1. gas-phase ion-pair dissociation e⁻ + SbCl2(NiPr2) → SbCl(NiPr2)⁺ + Cl⁻ + e⁻: r²SCAN-D4//ωB97X-D3(BJ) (remark: not checked against measurements) thermochemical reaction threshold ΔE(0 K) 6.49 eV
2. gas-phase dissociative ionization e⁻ + Fe(C6H6)(C4H6) → Fe(C6H6)⁺ + 1,3-C4H6 + 2 e⁻, ligand: butadiene: B2GP-PLYP-D3(BJ)//ωB97X-D3(BJ) (remark: not checked against measurements; a structure keeps a stray imaginary mode) thermochemical reaction threshold ΔE(0 K) 9.18 eV
3. Fe(CO)4⁺ + PF3⁻ channel in the electron-impact ion-pair dissociation of gas-phase Fe(CO)4(PF3): r²SCAN-D4//ωB97X-D3(BJ) (remark: not checked against measurements; the double hybrid and the other functionals disagree; a ground state's spin is unsure) thermochemical reaction threshold ΔE(0 K) 9.69 eV
4. gas-phase dissociative ionization e⁻ + PhCF3 → Ph⁺ + CF3 + 2 e⁻, parent molecule: trifluoromethylbenzene: CCSD(T)//ωB97X-D3(BJ) thermochemical reaction threshold ΔE(0 K) 12.99 eV